Simulation summary

| Crystal | Space group | Case | Functional | Remark | Result |
|---|---|---|---|---|---|
| Al-site Ta in the Σ5 (310)/[001] symmetric tilt GB of NiAl with the CsCl structure | - | solute concentration per unit boundary area: 3.86 nm⁻² | LAK + Landauer transport | the same calculation in r2SCAN missed its lab check on pure metals' clean boundaries; the solute changed the boundary's structure; may not be converged | RA_doped − RA_clean 0.311 fΩ m²; resistance–area product (RA) 0.906 fΩ m²; electron reflection coefficient R (mean) 47.5 %; area-normalised Landauer conductance, G/A 0.5243 ×10¹⁵ S/m² |
| a-In–Ga–Zn–O with cation ratio In:Ga:Zn = 1:3:2 | - | O atom (of those within 4 Å) whose 1s level changes most at an O vacancy holding two H (charge 0) | LAK ΔSCF on r2SCAN geometries | not checked against measurements; a learned potential made the glass; some sites aren't minima in HSE06; some sites include a lasting rearrangement of the glass | mean O 1s core-level binding-energy shift over 6 sites (relative to the O mean in the defect-free film) -0.17 eV; ΔBE(O 1s) relative to the O mean in the defect-free film (min of 6 sites) -0.44 eV; highest O 1s core-level shift among 6 sites, relative to the mean O 1s binding energy of the defect-free film 0.42 eV; site-to-site variation (1σ) in the O 1s core-level shift across 6 sites 0.31 eV |
| 4-layer stack of H-MoTe2 in AbA BaB AcA CaC stacking | - | stacking written from the bottom layer up, anion sites capitalized | HSE06 on r2SCAN+rVV10 geometries | not checked against measurements | calculated energy band gap 1.33 eV |
| hexagonal GaN | - | interstitial rhodium atom, M$_{tot}$ = 1 μ_B at q = +2, M$_{tot}$ = 2 μ_B at q = +1 | DD-r2SCAN + one-dimensional multiphonon theory with HSE06 coupling | other routes probably dominate; depends on where the coupling is taken; such values missed their lab check badly, and real capture can be far faster | electron capture cross section by direct multiphonon emission at 300 K for the defect in charge state +2 4.4e-19 cm² |
| amorphous SiO$_2$ film surface with an areal OH density of 4.1/nm² | - | reaction O-H* + RuO4 → O-RuO3(OH)* at a full inhibitor layer of CF3COOH (bound by CF3COOH + OH* → C2O2F3* + H2O; 3.4 per nm²), 1.45 nm² periodic slab, gas held at 10 Pa | transition-state theory on rev-vdW-DF2//r2SCAN+rVV10 | not checked against measurements; one patch of a glass that a learned potential made; the slab has a lower form; with estimated vibrations | activation energy of the reaction from the adsorbed state, from the local Arrhenius slope at 250 °C 1.74 eV; log10 of the rate constant from the adsorbed state in s⁻¹ at 250 °C -5.6; decadic logarithm of the reverse reaction rate constant, k in s⁻¹, at 250 °C 12.8; log10 of the site-normalised forward rate (s⁻¹) at 250 °C, reverse step neglected -14.7 |
| the gas-phase dissociation BCl3(PH3) → BCl3 + PH3 | - | - | ωB97M-V//ωB97X-D3(BJ) | not checked against measurements | bond dissociation energy (BDE) at 0 K 0.16 eV |
| the reaction Ta(CH3)Cl* → TaCl* + CH3* on Al-terminated Al3Ta(110) | - | - | harmonic transition-state theory on rev-vdW-DF2 | this method missed its lab check on barriers; the saddle has no imaginary mode on a rigid slab | log10(k$_1$/s⁻¹), forward step, T = 200 °C 4.2; log10(k$_1$/s⁻¹), forward step, T = 300 °C 5.6; log10(k$_1$/s⁻¹), forward step, T = 400 °C 6.7; log10 of the reverse rate constant in s⁻¹ at 300 °C, per site at unit coverages 8.5 |
| Pca2₁ ZrO$_2$ with 3.12% Sr on cation sites, compensated by vacancies on 1.56% of O sites | - | no applied stress, one SQS realization with cell contents Zr$_{31}$SrO$_{63}$ | r2SCAN | not checked against measurements | mean electronic dielectric constant 4.97 |
| the aqueous equilibrium [Zr(OH)4(H2O)2] + HCO3⁻ + H⁺ ⇌ [Zr(CO3)(OH)2(H2O)3] + H2O | - | ligand, in any protonation state: carbonate | r2SCAN-D4/SMD//B3LYP-D4 with no outer waters and a literature proton hydration energy | not checked against measurements, and ωB97M-V/SMD's mean absolute error on binding constants is 8.1 log units | logarithmic equilibrium constant log K at 25 °C 11.7 |
| vacuum-separated HfO$_2$ (001) slab containing 6 cation planes and constructed from the tetragonal structure (space group P42/nmc) | - | hkl in the 3.6 × 3.6 × 5.2 Å cell setting, 2 H$_2$O/25 Å² adsorbed on each face | HSE06 on r2SCAN+rVV10 geometries | not checked against measurements; the film left that phase as it relaxed, and what it became depends on the search; sensitive to the arrangement of H; the k-mesh can miss a band edge | ionization potential (IP) at the face with the higher vacuum level 7.03 eV; E$_{vac}$ − E$_{VBM}$ at the surface with the lower E$_{vac}$ 6.20 eV; electron affinity (EA) at the higher-vacuum-level face 1.49 eV; lower-vacuum-level-side electron affinity 0.66 eV; calculated energy band gap (counting any surface states) 5.54 eV |
| gaseous acnac | - | name: the neutral radical of the 4-methylamino-3-penten-2-onato ligand | binary-encounter-Bethe (BEB) theory on Hartree-Fock orbitals with an ωB97M-V threshold | not checked against measurements | peak position of the electron-impact ionization cross section 82 eV |
| gaseous ZrMe⁻ | - | anion of: methylzirconium | ωB97M-V//ωB97X-D3(BJ) | - | spin multiplicity of the ground state 3 |
| Si(111):OH (one OH bound to each first-layer Si) | - | etch step (*Si)3Si(OH) + HCl(g) → (*Si)3SiCl + H2O(g) (HCl replacing OH), in-plane cell area of 1.15 nm² | HSE06-D3(BJ)//r2SCAN+rVV10 with a CCSD(T) cluster correction | not checked against measurements | reaction energy from separated reactants to separated products -0.20 eV; adsorbed product complex energy with respect to the isolated reactants -0.36 eV; desorption energy of the gas-phase product 0.16 eV |
| F on S's site beside a vacancy of S across the layer in free-standing monolayer 2H-MoS2 | - | - | rev-vdW-DF2 | not checked against measurements | formation energy of the neutral defect, referenced to F$_2$ gas and α-S 2.13 eV |
| cubic C | Fd-3m, cubic | substitutional fluorine, charge +2, spin 1/2, about C3v symmetry, nucleus: C with 4 C at 1.53 to 1.55 Å, 2.53 Å from the atom with the most spin, mean of 3 alike, the higher in isotropic coupling's size of 2 such | r2SCAN on HSE06 geometries | in a test radical the isotropic part was over 25% off the all-electron value | isotropic HFCC for ¹³C 11.8 MHz; dipolar part of the ¹³C hyperfine interaction, (A∥ − A$_{iso}$)/2 1.05 MHz |
| InGaZnO4 | P2/m | Hf on In's site next to a vacancy of In, Ga and Zn ordered in rows, charge -1, spin 1/2, on the In site with 6 O at a mean 2.19 Å and the In site with 6 O at a mean 2.19 Å, about C1 symmetry, nucleus: In with 6 O at 2.10 to 2.26 Å, 2.23 Å from the atom with the most spin | HSE06 | - | quadrupolar coupling constant C$_Q$ of ¹¹⁵In 160 MHz; asymmetry parameter of the electric-field-gradient (EFG) tensor 0.50; local spin population from Voronoi analysis -0.005 electrons; s contribution to the site's PAW-sphere spin magnetisation -0.003 electrons; PAW-sphere p spin population of the atom -0.005 electrons |
| gas-phase ion-pair formation e⁻ + HfCl2(OtBu) → HfCl2⁻ + OtBu⁺ (rearranged) + e⁻ | - | - | ωB97M-V//ωB97X-D3(BJ) | not checked against measurements | thermochemical threshold at 0 K 9.82 eV |
| zincite (ZnO) | - | interstitial hydrogen atom paired with a zinc-site vacancy, charge +1, spin 1, about Cs symmetry, nucleus: O with 3 Zn at 2.01 to 2.02 Å, with the most spin, mean of 2 alike | r2SCAN on HSE06 geometries | - | ¹⁷O NQCC -5.79 MHz; local spin population from Voronoi analysis 0.514 electrons |
| COOH/Mo(110) with 1.7 preadsorbed C6H5C2H5 per nm² | - | 1.75 nm² cell, PhEt: ethylbenzene | rev-vdW-DF2 | this method missed its lab check on clean surfaces; the search may have missed a lower arrangement of the layer | ΔE$_f$ (vs. H$_2$O(g), CH$_4$(g), H$_2$(g)) 0.42 eV |
| 3C-SiC | F-43m | Fe on Si's site | DD-RSH-CAM | - | nearest-neighbour Fe–C distance, charge state +2 1.99 Å; magnitude of the Fe displacement from its lattice site for defect charge +2 0.01 Å; nearest-neighbour Fe–C distance, charge state +1 1.95 Å; magnitude of the Fe displacement from its lattice site for defect charge +1 0.03 Å; nearest-neighbour Fe–C distance, charge state 0 1.99 Å; magnitude of the Fe displacement from its lattice site for defect charge 0 0.01 Å |
| dissociation of adsorbed CH$_3$CH$_2$CH into adsorbed CH$_3$CH$_2$C and H on Mo/N-terminated β-Mo$_2$N(001) | - | - | harmonic transition-state theory on r2SCAN+rVV10//rev-vdW-DF2 | the same calculation in rev-vdW-DF2 missed its lab check on barriers | log10(k$_1$/s⁻¹), forward step, T = 200 °C 13.0; log10(k$_1$/s⁻¹), forward step, T = 300 °C 13.1; log10(k$_1$/s⁻¹), forward step, T = 400 °C 13.1; log10 of the reverse rate constant in s⁻¹ at 300 °C, per site at unit coverages 7.1 |
| HfZrO4 | Pc | C on O's site next to C on O's site, polar orthorhombic phase, Hf and Zr in alternate (001) planes, charge -2, at a 4-fold site of O and a 3-fold site of O, C1 symmetry | r2SCAN | - | carbon–carbon bond distance in the defect centre 1.512 Å; total spin magnetic moment 0 μ_B |
| gas-phase DEA channel RhO(OH)$_2$ + e⁻ → RhO(OH) + OH⁻ | - | - | CCSD(T)//ωB97X-D3(BJ) | not checked against measurements; some of this molecule's thresholds have a large triples correction | thermochemical threshold at 0 K 1.34 eV |
| a-In–Ga–Zn–O with cation ratio In:Ga:Zn = 1:1:2 | - | O atom (neighbours Zn at 1.81 Å (which has 3 O), Zn at 1.97 Å (4 O), In at 2.08 Å (4 O); 3.97 Å from the defect) at an O vacancy holding one H (charge 0; as H on metal; the missing O was bonded to 3 In and 1 Zn; nearest metals Zn at 1.9 Å, In at 2.2 Å, In at 2.8 Å, In at 3.4 Å and Zn at 3.8 Å) | HSE06 on r2SCAN geometries | a learned potential made the glass; this form is never the stable one in HSE06 | atomic s spin population ρ$_s$ in the PAW sphere 0.007 electrons; atomic p spin population (PAW sphere) 0.111 electrons |